Compound & Symmetry & Method & Result \\
\hline
KPuGeO$_{5}$ & C2/c & r2SCAN+U & principal EFG component V$_{zz}$ at the K site 3.07 ×10²¹ V/m²; EFG asymmetry parameter η at the K site 0.54; abs(C$_{Q}$) for K 4.48 MHz; highest K NQR frequency 2.34 MHz; principal EFG component V$_{zz}$ at the Ge site -1.48 ×10²¹ V/m²; EFG asymmetry parameter η at the Ge site 0.49 \\
Na2LiMnBr6 & P1 & r2SCAN+U+rVV10 & magnetic moment per atom 0.40 μB per atom \\
K4SnSiSe6 & P1 & r2SCAN+rVV10 & effective mass m$_{n}$* for electrons 6° away from the c axis 0.81 m_e; effective mass m$_{n}$* for electrons 3° away from [1$\bar{1}$0] 2.3 m_e; effective mass m$_{n}$* for electrons 16° away from [110] 2.6 m_e \\
Y$_{8}$Ge$_{3}$PSe$_{4}$ & R$\bar{3}$m & DFT-r2SCAN & mean Bader atomic volume of yttrium 16.0 Å³; mean Bader atomic volume of germanium 34.1 Å³; mean Bader atomic volume of phosphorus 32.0 Å³; mean Bader atomic volume of selenium 33.2 Å³ \\